formula & symmetry & system & expt. & functional & remark & result \\
\hline
PdPb2 & I4/mcm & (101) surface, 8.9 Å film & - & PBEsol & - & work function 4.0 eV \\
chalcopyrite LiInTe2 & I-42d & neutral In vacancy, 32-atom cell, from the pure elements & - & PBEsol & - & defect formation energy 2.7 eV \\
hexagonal MoWSe$_2$Te$_2$ & P$\bar{6}$m2 & neutral Se-on-W antisite defect (SeW), 24-atom cell, μ$_i$ = μ$_i$(pure element) & - & PET-OMat-S (machine-learned potential) & doubtful: it includes the strain energy of another functional's geometry & defect formation energy 2.3 eV \\
tetragonal SnCuO$_2$ & P4mm & freestanding sheet, 2L & - & PBE+D3(BJ) & doubtful & work function 4.9 eV \\
cubic Si$_4$GeC$_3$ & P$\bar{4}$3m & neutral C vacancy defect (VC), periodic cell with 32 atoms & - & LDA & - & density of states within about 0.4 eV of the Fermi level 0.046 states/eV per atom \\
B2 PdAl(110) & Pm$\bar{3}$m & 4.3-Å-thick slab & - & PBEsol & - & surface energy 1.4 J/m2 \\
rhombohedral Cd$_5$S$_3$Se$_2$ & R3m & neutral S vacancy defect (VS) (site 1 of 3), 30-atom cell, μ$_i$ = μ$_i$(pure element) & - & MACE-MPA-0 (machine-learned potential) & - & defect formation energy 2.6 eV \\
trigonal ZnHgCdTe$_3$ & P3m1 & neutral Zn vacancy defect (VZn), biaxially strained by -2.4% in the (0001) plane (ordered-cell indices), supercell of 24 atoms & - & PBEsol & - & mean outward shift of the defect site's first shell of neighbours -0.189 Å; largest shift of a host atom 0.374 Å \\
trigonal TiO$_2$(10$\bar{1}$1) & P3$_1$21 & 3.9-Å-thick slab & TiO2 (phase not stated): electron affinity 3.9 eV & PBEsol & - & electron affinity 4.8 eV \\
HfTi3N4 & R-3m & neutral N vacancy (next to 6 Ti), 32-atom cell & - & r2SCAN & - & density of states within about 0.4 eV of the Fermi level 0.396 states/eV per atom \\
InGaAl6B4As12 & P1 & - & - & HSE06@PBE & - & calculated band gap 1.2 eV \\
hexagonal Na$_2$Cs & P6$_3$/mmc & - & - & LDA & - & density of states within about 0.4 eV of the Fermi level 0.618 states/eV per atom \\
orthorhombic SnGe$_2$SiO$_8$ & Imm2 & - & - & HSE03 & - & calculated widest gap near the Fermi level 3.433 eV; calculated gap between filled and empty levels 3.433 eV \\
monoclinic Sn$_2$SiGeS$_8$ & C2 & - & - & PBE & - & density 3.058 g/cm³; mean distance to the nearest neighbour 2.233 Å; lattice constant a 8.724 Å; lattice constant b 8.608 Å; lattice constant c 8.600 Å; β of the conventional cell 90.17 ° \\
CoNiCu & P3m1 & (11-20) surface, 4.9 Å film & - & PBEsol & - & work function 4.5 eV \\
trigonal ZnCdMg$_2$O$_4$ & P3m1 & - & - & PBE & - & elastic constant C13 84.30 GPa; elastic constant C33 171.3 GPa; elastic constant C44 29.57 GPa; Poisson's ratio (Hill average) 0.359; longitudinal speed of sound in a polycrystal 5.876 km/s; transverse speed of sound in a polycrystal 2.756 km/s \\